AlFe₃O₆ (R3, #146) by GGA-PBE (remark: doubtful) => reciprocal of the direction-averaged inverse hole effective mass 1.349 m_0
H2S (P42nm) by LDA => reciprocal of the direction-averaged inverse hole effective mass 0.760 m_0
GeBi2Te4, sheet by GGA-PBEsol => reciprocal of the direction-averaged inverse hole effective mass 0.555 m_0, average in-plane Young's modulus of the sheet 81.10 N/m
BiTl₃SbCl₉ (P3m1, #156) by RPBE => reciprocal of the direction-averaged inverse hole effective mass 0.906 m_0
ordered CsSnCl₁.₅Br₁.₅ (Pmm2, #25), (001)-plane biaxial strain: -1.2% by GGA-PBEsol (remark: doubtful: the gap is so narrow that the bands may be inverted) => reciprocal of the direction-averaged inverse hole effective mass 0.035 m_0
ordered Cd₀.₅Zn₀.₅S (P3m1, #156), (101̄0)-plane biaxial strain: -2.4% by GGA-PBE => reciprocal of the direction-averaged inverse hole effective mass 0.488 m_0, energy relative to the unstrained structure 8.871 meV atom⁻¹, average in-plane stress (tensile positive) -2.439 GPa
AlN (aluminum nitride), atomically thin sheet by r²SCAN => reciprocal of the direction-averaged inverse hole effective mass 1.484 m_0
kappa-aluminium oxide by GGA-PBEsol (remark: doubtful) => reciprocal of the direction-averaged inverse hole effective mass 4.639 m_0
GaIn₂BiO₆ (R3, #146) by vdW-DF-cx => reciprocal of the direction-averaged inverse hole effective mass 2.719 m_0
Sn₂HfSiO₈ (Cmmm, #65), (001)-plane biaxial strain: +1.5% by revTPSS => reciprocal of the direction-averaged inverse hole effective mass 1.839 m_0, energy relative to the unstrained structure 4.652 meV atom⁻¹, average in-plane stress (tensile positive) 5.098 GPa
GeSi₂ (Cm, #8) by LDA => reciprocal of the direction-averaged inverse hole effective mass 0.180 m_0
ordered Hf₀.₅Zr₀.₅O₂ (Pc, #7), under uniaxial strain of +1% in the [001] direction, other dimensions fixed by GGA-PBE => reciprocal of the direction-averaged inverse hole effective mass 1.892 m_0, energy relative to the unstrained structure 0.917 meV atom⁻¹, longitudinal stress in uniaxial tension (+) or compression (−) 2.955 GPa
TiSi₆C₇ (R3m, #160), +0.75% axial strain in the [0001] direction by rSCAN => reciprocal of the direction-averaged inverse hole effective mass 0.772 m_0
Ge₃Si₁₁ (Imm2, #44), +3% axial strain in the [100] direction by GGA-PBE (remark: doubtful: the gap is so narrow that the bands may be inverted) => reciprocal of the direction-averaged inverse hole effective mass 0.201 m_0
ZrSnS4, sheet by GGA-PBE => reciprocal of the direction-averaged inverse hole effective mass 0.344 m_0
SiO₂ (silicon dioxide) (Imma, #74), (100)-plane biaxial strain: +0.8% by revPBE+D3(BJ) (remark: doubtful) => reciprocal of the direction-averaged inverse hole effective mass 1.930 m_0
BaPbSn2O6 (P4/mmm) by r²SCAN (remark: doubtful) => reciprocal of the direction-averaged inverse hole effective mass 1.447 m_0
corundum-type indium sesquioxide, under uniaxial strain of +3% in the [0001] direction, other dimensions fixed by GGA-PBEsol (remark: doubtful) => reciprocal of the direction-averaged inverse hole effective mass 1.569 m_0, energy relative to the unstrained structure 7.048 meV atom⁻¹
CuCsO₂ (Cmcm, #63), (001)-plane biaxial strain: -1.5% by TPSS (remark: doubtful) => reciprocal of the direction-averaged inverse hole effective mass 3.405 m_0
pyrochlore lutetium hafnate (Fd3̄m, #227) by r²SCAN (remark: doubtful) => reciprocal of the direction-averaged inverse hole effective mass 0.783 m_0
SrSnO₃ (strontium stannate) (Imma, #74) by rev-vdW-DF2 (remark: doubtful) => reciprocal of the direction-averaged inverse hole effective mass 1.983 m_0
ZnPb₃SSe₃ (R3m, #160) by rev-vdW-DF2 => reciprocal of the direction-averaged inverse hole effective mass 0.547 m_0, elastic stiffness coefficient c11 40.61 GPa, elastic stiffness coefficient c12 21.81 GPa, elastic stiffness coefficient c13 21.64 GPa, elastic stiffness coefficient c33 70.22 GPa
ordered W₀.₂₅Mo₀.₇₅S₂ (Imm2, #44), +0.75% axial strain in the [100] direction by GFN1-xTB (tight binding) (remark: doubtful) => reciprocal of the direction-averaged inverse hole effective mass 1.245 m_0
Mo4Se7Te (Cm), +2% uniaxial strain along [001], other dimensions held by rev-vdW-DF2 => reciprocal of the direction-averaged inverse hole effective mass 1.037 m_0, energy relative to the unstrained structure 4.010 meV atom⁻¹, longitudinal stress in uniaxial tension (+) or compression (−) 3.135 GPa